Calculated properties

According to RPBE//rev-vdW-DF2, the reaction Al(CH3)2ClF* + TiF3* → Ti(CH3)F3* + Al(CH3)ClF* on Al-terminated Al3Ti(110) (remark: this method puts whole depositions too far uphill) has a ΔE_rxn (species adsorbed separately) of -0.38 eV.